Computed values

Q: What does LAK on r2SCAN geometries give for an O atom (bonded to 2 Ga and 2 Zn; 2.82 Å from the defect) at interstitial H (charge -1; as a hydroxyl; nearest metals Ga at 2.4 Å, Ga at 2.5 Å, Zn at 2.5 Å, Zn at 2.7 Å and In at 2.9 Å) in a-InGaZnO₄ (low density, 5.53 g/cc) (remark: such values missed their lab check; a learned potential made the glass; metals trap two of the electrons, and in HSE06 such forms are almost never as stable as charge +1; includes a lasting rearrangement of the glass; the sign means little, as η is near 1)?
A: The ¹⁷O quadrupolar coupling constant C_Q is -2.20 MHz.